* ThCr2Si2-type ErFe2Ge2 (100) (No. 139), film 5.9 angstroms in thickness: GGA-PBEsol (remark: doubtful) work function 3.95 eV
* Y4BiTe3 (100) (No. 139), film 15.3 angstroms in thickness: HSE12s work function 3.08 eV
* ScPdAu4, (010) film, about 9 Å thick (on the ordered crystal's own axes), with Cu for the outermost Au: GGA-PBEsol work function 4.66 eV
* Sr2Ir (Fm-3m), (110) surface, 10.1 Å film: rev-vdW-DF2 work function 2.99 eV
* Fe2PtNi (11-20) (No. 166), film 3.9 angstroms in thickness: GGA-PBEsol work function 4.76 eV
* V2MoRu3 (P4/mmm), (101) surface, 11.1 Å film: DFT-LDA work function 3.82 eV
* Ta2CSeTe (No. 156), 2D sheet, thickness 1 layer: optB88-vdW (remark: doubtful) work function 5.28 eV
* MgYAl (10-10) (No. 194), film 13.1 angstroms in thickness: r²SCAN+SOC work function 3.58 eV
* YNiAl3 (Pnma), (010) surface, 4.0 Å film: GGA-PBEsol work function 3.87 eV
* RuPt5 (P4/mmm), (110) surface, 7.7 Å film: vdW-DF-C09 work function 5.62 eV
* Zn4Al3 (P63/m), (0001) surface, 6.9 Å film: r2SCAN meta-GGA work function 4.20 eV
* Pd2AsTe, (11-20) film, about 8 Å thick, with S for the outermost Te: r2SCAN meta-GGA work function 5.10 eV
* CaPtP (001) (No. 198), film 9.3 angstroms in thickness: r²SCAN+SOC work function 3.91 eV
* Pt2AuTe3 (P-3m1), (0001) surface, 15.3 Å film: r2SCAN meta-GGA work function 4.95 eV
* Nb3Si2 (100) (No. 127), film 10.1 angstroms in thickness: r²SCAN+SOC work function 4.28 eV
* Ag8Sn (I4/mmm), (001) surface, 6.1 Å film: HSE06 hybrid DFT work function 4.07 eV
* Ti2V3Si4 (010) (No. 14), film 12.8 angstroms in thickness: GGA-PBEsol work function 3.87 eV
* Ti2Pt3 (Cmcm), (001) surface, 6.9 Å film: GGA-PBEsol work function 4.50 eV
* MnAl (P4/mmm), (101) surface, 10.7 Å film: HSE06 hybrid DFT (remark: doubtful) work function 4.64 eV
* ZrIrNiAl (110) (No. 216), film 8.8 angstroms in thickness: DFT-LDA work function 3.94 eV
* HfTaSi, (100)-oriented slab, ~11 Å thick, indexed on the ordered crystal's axes, outermost Ta replaced by Zr: GGA-PBEsol work function 3.83 eV
* BaZn2Sb2, (100)-oriented slab, thickness: approx. 13 Å, indexing: ordered cell: HSE06 hybrid DFT work function 3.69 eV
* SrPdP (11-20) (No. 187), film 6.1 angstroms in thickness: r²SCAN+D3(BJ)-ATM+SOC work function 3.32 eV
* UB2C (Pmma), (001) surface, 12.2 Å film: GGA-PBEsol work function 4.69 eV
* Ti4Nb4Ir (100) (No. 139), film 9.6 angstroms in thickness: HSEsol work function 3.47 eV
* RhPt8Al2 (001) (No. 12), film 5.9 angstroms in thickness: TM work function 4.81 eV
* RuCo2Al (Fm-3m), (110) surface, 4.1 Å film: HSE06 hybrid DFT (remark: doubtful) work function 4.82 eV
* Mg2Ir3Sb, (10-10)-oriented slab, ~8 Å thick, indexed on the ordered crystal's axes, outermost Mg replaced by Zn: r2SCAN meta-GGA work function 4.88 eV
* Ti2TaSi6 (001) (No. 21), film 13.1 angstroms in thickness: HSE03 work function 3.86 eV
* MgScAu2, (110)-oriented slab, approximately 9 Å thick, with Cu on the outermost Au sites: DFT-LDA work function 3.69 eV
* Ba2Ag (010) (No. 62), film 9.5 angstroms in thickness: GGA-PBEsol work function 2.50 eV
* Fe2Ga3 (0001) (No. 164), film 4.9 angstroms in thickness: HSE06 hybrid DFT work function 4.55 eV